{"compound": "interface between largely disordered Sc3V and amorphous HfSiO4, interfacial oxygen 2 nm⁻²", "method": "r2SCAN meta-GGA", "remark": "a learned potential made the glass", "vacuum work function of the separated metal slab [eV]": 3.144, "work of separation with slabs frozen at the interface geometry [J/m²]": 3.589}
{"compound": "largely disordered Zr3Sr on amorphous Al2O3 with 2 O/nm² between them", "method": "r2SCAN meta-GGA", "remark": "a learned potential made the glass", "vacuum work function of the separated metal slab [eV]": 2.842, "work of separation with slabs frozen at the interface geometry [J/m²]": 3.099}
{"compound": "crystalline NbTc on amorphous ZrO2 with 4.5 O/nm² between them", "method": "r2SCAN meta-GGA", "remark": "a learned potential made the glass", "vacuum work function of the separated metal slab [eV]": 4.698, "work of separation with slabs frozen at the interface geometry [J/m²]": 3.352}
{"compound": "crystalline Nb3AlN4 on amorphous HfO2 with 4.5 O/nm² between them", "method": "r2SCAN meta-GGA", "remark": "a learned potential made the glass", "vacuum work function of the separated metal slab [eV]": 5.766}
{"compound": "interface between crystalline TaTiC2 and amorphous ZrO2, interfacial oxygen 2 nm⁻²", "method": "r2SCAN meta-GGA", "remark": "a learned potential made the glass", "vacuum work function of the separated metal slab [eV]": 5.828, "work of separation with slabs frozen at the interface geometry [J/m²]": 3.920}
{"compound": "interface between crystalline TiC and amorphous Al2O3, interfacial oxygen 4.5 nm⁻²", "method": "r2SCAN meta-GGA", "remark": "a learned potential made the glass", "vacuum work function of the separated metal slab [eV]": 4.636}
{"compound": "Re on amorphous HfSiO4", "method": "r2SCAN meta-GGA", "remark": "a learned potential made the glass", "vacuum work function of the separated metal slab [eV]": 4.542, "work of separation with slabs frozen at the interface geometry [J/m²]": 1.571}
{"compound": "Hf3Zr on amorphous Al2O3", "method": "r2SCAN meta-GGA", "remark": "a learned potential made the glass", "vacuum work function of the separated metal slab [eV]": 3.448, "work of separation with slabs frozen at the interface geometry [J/m²]": 4.262}